With r²SCAN, we obtain for AlGd$_{3}$MgS$_{7}$ in P6$_{3}$ a rms displacement at 298 K (S, c) of 0.087 Å and a rms displacement at 298 K (S, perpendicular to c) of 0.088 Å. Calculations on AlInSe$_{2}$Te$_{2}$Zn in P1 with r²SCAN+rVV10 yield a rms displacement at 298 K (Se, a) of 0.107 Å, a rms displacement at 298 K (Se, b) of 0.110 Å and a rms displacement at 298 K (Se, c) of 0.107 Å. Calculations on Mg2PdO4 in Imma with r²SCAN yield a rms displacement at 298 K (O, a) of 0.074 Å, a rms displacement at 298 K (O, b) of 0.068 Å and a rms displacement at 298 K (O, c) of 0.072 Å. With r²SCAN+U, we obtain for B$_{2}$FeO$_{6}$Sn in P$\bar{1}$ a rms displacement at 298 K (Fe, a) of 0.071 Å, a rms displacement at 298 K (Fe, b) of 0.071 Å, a rms displacement at 298 K (Fe, c) of 0.072 Å, a rms displacement at 298 K (Sn, a) of 0.058 Å, a rms displacement at 298 K (Sn, b) of 0.057 Å and a rms displacement at 298 K (Sn, c) of 0.062 Å.